| Compound | Space group | Case | Functional | Remark | Result |
|---|---|---|---|---|---|
| an extra P atom in amorphous TaC | - | relaxed from the largest voids, mean over sites | r2SCAN | not checked against measurements; a learned potential made the glass; the glass settled further at some sites | solution energy (against bulk P) 0.05 eV |
| baddeleyite-type HfO2 | - | tungsten-lutetium pair (W_Hf–Lu_Hf), charge 0, spin 1/2, about C1 symmetry, nucleus: O with 1 W at 1.93 Å and 2 Hf at 2.15 to 2.17 Å, 1.93 Å from the atom with the most spin | PBEsol on HSE06 geometries | the sign means little, as η is near 1 | quadrupole coupling eQVzz/h of ¹⁷O -2.23 MHz |
| the aqueous cleavage of the Si-N bond of Si(NHSiH3)2(NH2)-NHSiH3 (a cluster model of silicon nitride) by HF with HCl | - | 3 further explicit waters, etchant at 1 mol/L, its parts already together, associative path | r2SCAN-D4/SMD//B3LYP-D4 | this method missed its lab check | Gibbs energy of the reactant complex relative to the separated reactants (25 °C) -32.2 kJ/mol; Gibbs energy of the first transition state relative to the separated reactants (Si-F forms and H transfer, 25 °C) -10.7 kJ/mol; Gibbs energy of the first intermediate relative to the separated reactants (adduct, 25 °C) -53.2 kJ/mol; Gibbs energy of the second transition state relative to the separated reactants (H transfer, 25 °C) -51.5 kJ/mol; Gibbs energy of the second intermediate relative to the separated reactants (adduct, 25 °C) -76.8 kJ/mol; Gibbs energy of the third intermediate relative to the separated reactants (adduct, 25 °C) -74.6 kJ/mol |
| cubic InP | F-43m | nickel-on-indium substitution (Ni_In), q = -1, S = 2/2, without phonon–carrier scattering, n_def = 1×10²⁰ cm⁻³ | r2SCAN + T-matrix and Boltzmann transport | this method missed its lab check on dopants that give free carriers; the defect's scattering is probably a little low; leaves out scattering by the defect's spin or reorientation | mean phonon-defect scattering rate (0.5 THz) 0.49 ns⁻¹; mean phonon-defect scattering rate (1 THz) 26 ns⁻¹; mean phonon-defect scattering rate (1.5 THz) 82 ns⁻¹; mean phonon-defect scattering rate (2 THz) 47 ns⁻¹; mean phonon-defect scattering rate (3 THz) 73 ns⁻¹ |